TlAlPAs in R3m, rhombohedral by SevenNet-l3i5 (machine-learned potential) → bulk modulus K 54 GPa